SiH3Me adsorbed on bare Cu(111) (coverage 1.14 × 10¹⁴ cm⁻², molecular state) was studied in rev-vdW-DF2, where its shortest bond from adsorbate Si to surface Cu equals 2.42 Å.